Simulation summary

EAM (force field) predicts that Fe2Co2Pd [#107] ((100)-plane biaxial strain: +2.25%, cell clamped out of plane) has a strain energy per atom of 13.33 meV atom⁻¹ and an average in-plane normal stress (+ tensile, − compressive) of 7.485 GPa.
PET-OMat-S (machine-learned potential) predicts that ferroelectric lithium metatantalate (biaxially strained by +1.2% in the (0001) plane) has a strain energy per atom of 1.955 meV atom⁻¹ and an average in-plane normal stress (+ tensile, − compressive) of 2.429 GPa.
MACE-MPA-0 (machine-learned potential) gives α-MnTe [P63/mmc] (-0.5% uniaxial strain along [1-100]) a strain energy per atom of 0.082 meV atom⁻¹ and a uniaxial stress σ (positive in tension) of -0.225 GPa.
GGA-PBE gives CsYCdSe3 [#63] (biaxially strained by -2% in the (010) plane) a strain energy per atom of 5.961 meV atom⁻¹ and an average in-plane normal stress (+ tensile, − compressive) of -1.419 GPa.
r²SCAN gives TaNbAs2 [#44] (biaxially strained by -0.5% in the (001) plane) a strain energy per atom of 0.921 meV atom⁻¹ and an average in-plane normal stress (+ tensile, − compressive) of -1.675 GPa.
SevenNet-0 (machine-learned potential) predicts that Li2NbBiO6 [#148] (biaxially strained by +1.5% in the (0001) plane) has a strain energy per atom of 2.862 meV atom⁻¹ and an average in-plane normal stress (+ tensile, − compressive) of 2.589 GPa.
PET-OMAD-S (machine-learned potential) predicts that gallium(II) selenide (GaSe) [#194] ((11-20)-plane biaxial strain: +3%, cell clamped out of plane) has a strain energy per atom of 15.75 meV atom⁻¹ and an average in-plane normal stress (+ tensile, − compressive) of 3.747 GPa.
MACE-MPA-0+D3(BJ) (machine-learned potential) gives BaSrTi2O6 [Cm] (+2% biaxial strain in the (001) plane, other dimensions held) a strain energy per atom of 8.044 meV atom⁻¹ and an average in-plane normal stress (+ tensile, − compressive) of 4.696 GPa.
GGA-PBEsol gives a two-dimensional crystal of BiSbTe3 (in-plane ε_xx = ε_yy = +3.2%) a strain energy per atom of 13.68 meV atom⁻¹ and an average in-plane stress (tensile positive) of 2.121 N/m.
GGA-PBEsol predicts that GaAsP2Se6 [P21] (-1% biaxial strain in the (100) plane) has a strain energy per atom of 0.679 meV atom⁻¹ and an average in-plane normal stress (+ tensile, − compressive) of -0.402 GPa.
WC predicts that wurtzite indium(III) phosphide ((0001)-plane biaxial strain: +2%, cell clamped out of plane) has a strain energy per atom of 9.704 meV atom⁻¹ and an average in-plane normal stress (+ tensile, − compressive) of 2.906 GPa.
EAM (force field) predicts that L12 Au3Cu (+2% uniaxial deformation along [001]) has a strain energy per atom of 1.233 meV atom⁻¹ and a uniaxial stress σ (positive in tension) of 1.287 GPa.
PET-OMat-S+D3(BJ) (machine-learned potential) predicts that LiCuS [#194] (biaxially strained by +2% in the (0001) plane) (remark: doubtful: it relaxed to a cell whose proportions differ from the given one's by over 8%) has a strain energy per atom of 7.931 meV atom⁻¹ and an average in-plane normal stress (+ tensile, − compressive) of 4.465 GPa.
DFT-LDA predicts that Zr2CN [#123] (+2.25% [100] uniaxial strain, lateral dimensions fixed) (remark: doubtful: it includes the strain energy of another functional's geometry) has a strain energy per atom of 16.22 meV atom⁻¹.
PET-MAD-S 1.6 (machine-learned potential) gives beta-disodium disulfide [#194] ((11-20)-plane biaxial strain: +3%, cell clamped out of plane) a strain energy per atom of 7.867 meV atom⁻¹ and an average in-plane normal stress (+ tensile, − compressive) of 1.753 GPa.
PET-OMat-S+D3(BJ) (machine-learned potential) gives HgClI [P-4m2] (+1.5% shear strain between [100] and [001]) a strain energy per atom of 0.003 meV atom⁻¹ and a shearing stress of 0.014 GPa.
GGA-PBEsol gives FePO3 [#160] (biaxially strained by -1.5% in the (0001) plane) (remark: doubtful) a strain energy per atom of 4.902 meV atom⁻¹.
GGA-PBE predicts that Zn2SeS [#115] (biaxially strained by +2% in the (001) plane) has a strain energy per atom of 3.864 meV atom⁻¹ and an average in-plane normal stress (+ tensile, − compressive) of 1.328 GPa.
GGA-PBE predicts that InGaO3 [R-3] (-4.5% uniaxial strain along [11-20], other dimensions held) has a strain energy per atom of 23.80 meV atom⁻¹ and a uniaxial stress σ (positive in tension) of -14.53 GPa.
SevenNet-l3i5 (machine-learned potential) gives SrMn2As2 [P-3m1] (+1.6% biaxial strain in the (0001) plane, other dimensions held) a strain energy per atom of 3.612 meV atom⁻¹ and an average in-plane normal stress (+ tensile, − compressive) of 1.622 GPa.
GGA-PBEsol gives alpha-tungstic oxide [#129] (biaxially strained by -1.5% in the (100) plane) a strain energy per atom of 5.772 meV atom⁻¹ and an average in-plane normal stress (+ tensile, − compressive) of -4.279 GPa.
MACE-MPA-0 (machine-learned potential) predicts that IrWO5 [#38] (biaxially strained by +1.6% in the (001) plane) has a strain energy per atom of 9.391 meV atom⁻¹ and an average in-plane normal stress (+ tensile, − compressive) of 6.622 GPa.
PET-OMAD-S+D3(BJ) (machine-learned potential) gives LiCuS2 [#58] (biaxially strained by -3% in the (010) plane) a strain energy per atom of 10.11 meV atom⁻¹ and an average in-plane normal stress (+ tensile, − compressive) of -3.755 GPa.
MEAM (force field) predicts that PdNi3 [#65] (-0.5% uniaxial deformation along [001]) has a strain energy per atom of 0.204 meV atom⁻¹ and a uniaxial stress σ (positive in tension) of -1.087 GPa.
MACE-MPA-0+D3(BJ) (machine-learned potential) gives 3R-MoSSe (+1% uniaxial deformation along [11-20]) a strain energy per atom of 1.279 meV atom⁻¹ and a uniaxial stress σ (positive in tension) of 2.189 GPa.
EAM (force field) predicts that Fe5Co2 [#69] (biaxially strained by -2.4% in the (001) plane) has a strain energy per atom of 15.82 meV atom⁻¹ and an average in-plane normal stress (+ tensile, − compressive) of -9.698 GPa.
PET-OMat-S (machine-learned potential) predicts that WTiO4 [#65] (biaxially strained by -1% in the (010) plane) (remark: doubtful: it relaxed to a cell whose proportions differ from the given one's by over 8%) has a strain energy per atom of 3.279 meV atom⁻¹ and an average in-plane normal stress (+ tensile, − compressive) of -4.774 GPa.
DFT-LDA predicts that Si3H [#164] (biaxially strained by +2% in the (0001) plane) has a strain energy per atom of 8.319 meV atom⁻¹ and an average in-plane normal stress (+ tensile, − compressive) of 3.781 GPa.
GFN1-xTB (tight binding) predicts that PtNi7Si8 [#8] (+3% uniaxial deformation along [010]) (remark: doubtful: it relaxed to a cell whose proportions differ from the given one's by over 8%) has a strain energy per atom of 1.806 meV atom⁻¹ and a uniaxial stress σ (positive in tension) of 1.074 GPa.
GFN1-xTB (tight binding) gives Co3NiSi4 [#146] (biaxially strained by -3% in the (0001) plane) a strain energy per atom of 15.95 meV atom⁻¹ and an average in-plane normal stress (+ tensile, − compressive) of -7.289 GPa.
r²SCAN gives Nb4TiN5 [#139] ((100)-plane biaxial strain: +1%, cell clamped out of plane) a strain energy per atom of 4.554 meV atom⁻¹ and an average in-plane normal stress (+ tensile, − compressive) of 6.741 GPa.
GFN1-xTB (tight binding) gives β-Si3N4 [P63/m] (+3.6% biaxial strain in the (0001) plane) a strain energy per atom of 35.92 meV atom⁻¹ and an average in-plane normal stress (+ tensile, − compressive) of 13.56 GPa.